Computed values

Crystal & System & Functional & Remark & Result \\
\hline
In$_{2}$O$_{3}$(111) (bixbyite, fluorinated, F coverage 10.1 nm⁻²) & surface In atom (bonded to 3 O and 3 F; 1.9 Å below the surface's top heavy atom; one of 3 alike) & HSE06 ΔSCF on r²SCAN+rVV10 geometries & its lab check passed, but had no case like this; one of several forms of this termination & core-level In 3d5/2 binding-energy shift (relative to the substrate's own line) 0.82 eV \\
Si(001)/Si$_{4}$O$_{5}$N$_{2}$ interface & Si dangling bond (backed by three Si, a model of the Pb1 centre) with added OH near the interface, 1.1 angstroms inside the silicon from interface 2 & DFT-HSE06 & one site in one model & net spin moment (charge state 0) 0.00 μB \\
aqueous etch step in which water breaks the Si-H bond of Si(SiH$_{3}$)$_{3}$-H (cluster model for silicon) with the aid of HF & 3 extra explicit H2O, [etchant] = 1 M, associative pathway & DLPNO-CCSD(T)/CBS//B3LYP-D4 plus ωB97M-V/SMD solvation & this method missed its lab check & Gibbs energy barrier at 25 °C (largest rise from the reactants or any minimum reached first) 159.0 kJ/mol; log10 of the Eyring rate per bond in s⁻¹ (25 °C, 1 mol/L of etchant) -15.1 \\
the aqueous conversion of [Zn(NH3)5]²⁺ (trigonal bipyramidal, singlet) to [Zn(NH3)5(H2O)]²⁺ (octahedral, singlet) & balanced by liquid water & ωB97M-V/SMD//B3LYP-D4 with 12 explicit outer waters and a learned potential's vibrations & not checked against measurements; unsure by about 10 kJ/mol & standard Gibbs energy change at 25 °C 8.0 kJ/mol \\
freestanding ZrO$_{2}$ membrane with (011) faces and 4 cation layers, derived from the polar oIII polymorph (Pca2_1) & polar axis [001], positive face: F⁻ added, negative face: O → F, 1 each per 38 Å² & one-shot HSE06 on r²SCAN+rVV10 orbitals and geometries & not checked against measurements; rough, as the bare film leaves this phase & energy change from the bare film (per pair of charges put on the faces, taking up HF and giving off H2O, negative if favorable) -1.628 eV \\
2×1-reconstructed Si$_{0.5}$Ge$_{0.5}$(100) surface, one H per dimer atom & etch step (*Ge)2(*SiH)GeH + HF(g) → (*Ge)2(*SiH)GeF + H2(g) (HF replacing H), periodic surface cell, 1.22 nm² in area & rev-vdW-DF2//r²SCAN+rVV10 & not checked against measurements; one random arrangement of the alloy & adsorption energy before reaction (negative if bound) -0.19 eV; reaction energy (from the separated reactants to the separated products) -0.40 eV; reaction energy (from the separated reactants to the adsorbed products, before desorption) -0.45 eV; desorption energy of the gaseous product 0.05 eV \\
one Ru atom on free-standing monolayer 1H-MoS2 with one Mo vacancy & - & r²SCAN+rVV10 & not checked against measurements; leaving the opening costs more & barrier to pass through the sheet from its deepest site 5.31 eV \\
V_O defect in amorphous InGaZnO$_{4}$ & - & DD-PBE0 & a learned potential made the glass; not checked against measurements & standard deviation over samples of the transition level (+2/0, between each charge's most stable site) 0.07 eV \\